Calculated properties

Crystal & Space group & Case & Method & Bader charge of As (mean over 4 atoms 2.5 Å from the defect's centre) [e] & Bader charge of Ga (mean over 6 atoms 2.9 Å from the defect's centre) [e] & Bader charge of As (mean over 5 atoms 4.7 Å from the defect's centre) [e] \\
\hline
zinc-blende GaAs & F-43m & interstitial Cu, charge +1 & r2SCAN & -0.72 & 0.66 & -0.66 \\